Computed values

## a-InGaZnO (In:Ga:Zn = 2:2:1), O atom (bonded to 3 In and 1 Ga; to 3 In without the defect; 3.23 Å from the defect) at interstitial H (charge +1; as a hydroxyl; nearest metals Ga at 2.4 Å, In at 2.6 Å, In at 2.7 Å, In at 3.0 Å and Ga at 3.3 Å)
HSE06 on r2SCAN geometries results
remark: such values missed their lab check; a learned potential made the glass; includes a lasting rearrangement of the glass
C_Q (e²qQ/h) of ¹⁷O: -3.05 MHz

## chlorinated (-111) face of monoclinic-phase HfO2 with 2.3 singly coordinated and 6.9 bridging Cl ligands per nm², reaction Cl* + MoOCl4 → MoOCl5* (bound by one of its O in the place of that Cl), A = 1.31 nm², P = 10 Pa
transition-state theory on rev-vdW-DF2//r2SCAN+rVV10 results
remark: this method missed its lab check on sticking probabilities; includes the strain of a crowded layer
Arrhenius activation energy at 250 °C, relative to the adsorbed state: 0.88 eV
log10 of the forward rate constant from the adsorbed state (s⁻¹) at 250 °C: 2.9
decadic logarithm of the reverse reaction rate constant, k in s⁻¹, at 250 °C: 8.5
log10(r_fwd / s⁻¹) per site at 250 °C, reverse reaction neglected: -5.8

## AlMe2Cl adsorbed on a free sheet of graphene, molecular adsorbate, areal density 0.77 nm⁻²
r2SCAN+rVV10 results
net QTAIM charge of the adsorbate: 0.00 e
adsorbate-induced work function change: 0.23 eV

## bond scission of adsorbed CH2CHCCH2 that gives CH2CCHCH* and H* on rhodium (111)
harmonic transition-state theory on optB88-vdW//rev-vdW-DF2 results
remark: the same calculation in rev-vdW-DF2 missed its lab check on barriers
200 °C forward rate constant, log10(k/s⁻¹): 8.2
300 °C forward rate constant, log10(k/s⁻¹): 9.0
400 °C forward rate constant, log10(k/s⁻¹): 9.7
log10 of the reverse rate constant in s⁻¹ at 300 °C, per site at unit coverages: 8.2

## clean Si(001)-2×1 capped by two atomic layers of Ge, reaction SiHCl3(g) → SiHCl2* + Cl* (dissociative adsorption; the two halves go to the two atoms of one dimer) at whichever two nearby dimer atoms give the lowest path (bare Ge and bare Ge), slab model with a 2.36 nm² lateral cell
transition-state theory on RPBE//r2SCAN+rVV10 results
remark: r2SCAN+rVV10 missed its lab check on barriers
base-10 logarithm of the per-site rate (s⁻¹, per free site) of barrier crossing from the gas at 1 Torr and 400 °C: -5.3
base-10 logarithm of the per-site rate (s⁻¹, per free site) of barrier crossing from the gas at 1 Torr and 600 °C: -3.8
base-10 logarithm of the per-site rate (s⁻¹, per free site) of barrier crossing from the gas at 1 Torr and 800 °C: -2.9
base-10 logarithm of the per-site rate (s⁻¹, per free site) of barrier crossing from the gas at 1 Torr and 1000 °C: -2.2

## the aqueous cleavage of the Hf-N bond of Hf(OH)3-NHHf(OH)3 (a cluster model of the oxidised surface of a nitride of Hf) by H3PO4, 3 further explicit waters, etchant at 1 mol/L, a path on which the metal first binds the new group
ωB97M-V/SMD//B3LYP-D4 results
remark: this method missed its lab check; rough, as its top isn't a saddle; the metal has fewer neighbors than in many solids, so may react far more easily than its film; the metal may hold too few waters; ωB97M-V's barriers on metals are below measured ones; forms with a further bridge, which can be much lower, were left out
maximum Gibbs energy rise from the reactants or any minimum to a later transition state at 25 °C: 67.6 kJ mol⁻¹
log10 of the pseudo-first-order Eyring rate constant per bond in s⁻¹ at 25 °C and 1 mol/L etchant: 1.0

## the gas-phase dissociative electron attachment e⁻ + In(CF3)2 → In(CF3)⁻ + CF3
r2SCAN-D4//ωB97X-D3(BJ) results
remark: not checked against measurements
thermodynamic energy threshold E_thr at 0 K: 0.00 eV

## hexagonal AlN [P63mc], Te solute atom at an N lattice site near the I2 SF on (0001), defect charge of +1
r2SCAN results
remark: not checked against measurements
dopant segregation energy at the site closest to the fault plane, taken from the side of the polar fault with the lower dopant energy, negative values meaning segregation is favored: -0.156 eV

## alpha-Ti
LAK results
remark: not checked against measurements; the lattice has imaginary phonons at 295 K in one or more functionals
specific Sharvin conductance, (0001) plane: 0.653 ×10¹⁵ S/m²
specific Sharvin conductance, (10-10) plane: 0.580 ×10¹⁵ S/m²
specific Sharvin conductance, (11-20) plane: 0.592 ×10¹⁵ S/m²
specific Sharvin conductance, (10-11) plane: 0.599 ×10¹⁵ S/m²
⟨G/A⟩ in the ballistic limit, averaged over all plane normals: 0.610 ×10¹⁵ S/m²

## BCl2 adsorbed on hydroxylated α-cristobalite SiO2(101) with 4.9 single Si–OH groups per nm², coverage 0.61 per nm², reacted: split into BOHCl (with OH from the surface, unbound) and Cl (on Si), 1 B-Cl bond opened
r2SCAN+rVV10 results
remark: this method missed its lab check; other products may be lower
energy change on reactive adsorption of the gas-phase molecule (negative if exothermic): -0.87 eV

## wurtzite Al0.75Sc0.25N with 8.33% Ga on the cation sublattice, (0001)-oriented film at +2% epitaxial strain, biaxial, one Al32Sc12Ga4N48 special quasirandom structure, uniform switching through the hexagonal layered (h-BN-type) phase
r2SCAN+rVV10 results
½ΔP on switching, c-axis component: 105.7 μC/cm²
average anion displacement during polarization switching, measured against the cations: 0.989 Å
average dynamical charge per anion along the switching path: -3.07 e

## gas-phase dissociation CoCl(tmeda)⁺ → Co(tmeda) + Cl⁺, tmeda: tetramethylethylenediamine
ωB97M-V//ωB97X-D3(BJ) results
remark: not checked against measurements; a ground state's spin is unsure
energy of dissociation at 0 K: 12.71 eV

## ferroelectric Pca2_1 ZrO2(001) film sandwiched between O-terminated RuO2(100) electrodes under short-circuit conditions, 8 cation planes thick, rutile RuO2 strained to fit the film, abrupt single-domain model, polarization counted from cubic fluorite, polarity named as it started
r2SCAN+rVV10 results
remark: not checked against measurements
bulk value of the average out-of-plane cation–anion polar shift: 0.29 Å

## α-PbO2-type TiO2 with 7 Sn for Ti in 8 formula units, one quasi-random cell, stress-free, space group C2
r2SCAN+rVV10 results
remark: not checked against measurements; the α-PbO2-type cell's phonons weren't tested
average Sn bond length: 2.061 Å
effective number of neighbours coordinating tin: 5.9
average Ti bond length: 1.969 Å
effective number of neighbours coordinating titanium: 5.8

## the gas-phase dissociative ionization e⁻ + GeH2(OMe2) → GeH2⁺ (as loosely held pieces) + Me2O + 2 e⁻
PBE0-D3(BJ)//ωB97X-D3(BJ) results
remark: not checked against measurements
thermodynamic energy threshold E_thr at 0 K: 9.49 eV

## cubic Ta [Im-3m], vacancy-trapped fluorine, F coordination: 5 Ta, incl. E_f(vacancy), F source: HF, H2 released
r2SCAN results
remark: not checked against measurements
solution energy without ZPE correction: 2.16 eV
ZPE-corrected solution energy: 2.09 eV